Calculated properties

1. Co3CuInSb [P3m1]: SevenNet-l3i5 (machine-learned potential) elastic constant C11 225.3 GPa, elastic constant C12 143.2 GPa, elastic constant C13 98.21 GPa, elastic constant C33 224.3 GPa, elastic constant C44 19.96 GPa
2. Na2TiN2 [P-3m1], on the lattice of Cu2TiN2: GAM (remark: doubtful: the result may have an error that comes from the set-up or the analysis) elastic constant C11 322.7 GPa, elastic constant C12 135.9 GPa, elastic constant C13 112.2 GPa, elastic constant C33 34.21 GPa, elastic constant C44 37.33 GPa
3. ordered BaCl1.5Br0.5 [P-3m1]: SevenNet-0 (machine-learned potential) elastic constant C11 50.40 GPa, elastic constant C12 50.80 GPa, elastic constant C13 25.28 GPa, elastic constant C33 41.24 GPa, elastic constant C44 16.44 GPa
4. As2MgO6 [P-42_1m]: r²SCAN (remark: doubtful: two programs disagree under PBEsol) elastic constant C11 213.5 GPa, elastic constant C12 143.5 GPa
5. SrOsF6 [R-3m]: SevenNet-0 (machine-learned potential) (remark: doubtful: the cell is unstable against strain in DFT) elastic constant C11 34.45 GPa, elastic constant C12 101.0 GPa, elastic constant C13 42.30 GPa, elastic constant C33 86.68 GPa, elastic constant C44 -2.28 GPa
6. Ag2Au5Fe [I4/mmm]: SevenNet-0 (machine-learned potential) elastic constant C11 109.6 GPa, elastic constant C12 113.2 GPa, elastic constant C13 111.6 GPa, elastic constant C33 142.2 GPa, elastic constant C44 -12.57 GPa
7. S3Sb2 [R-3c]: r²SCAN (remark: doubtful: it relaxed to a cell whose proportions differ from the given one's by over 8%) elastic constant C11 7.45 GPa, elastic constant C12 23.40 GPa, elastic constant C13 9.74 GPa, elastic constant C33 16.04 GPa, elastic constant C44 3.69 GPa
8. GeHfTi [P4/nmm]: PET-MAD-S 1.6 (machine-learned potential) elastic constant C11 120.6 GPa, elastic constant C12 121.5 GPa, elastic constant C13 77.54 GPa, elastic constant C33 225.6 GPa, elastic constant C44 62.86 GPa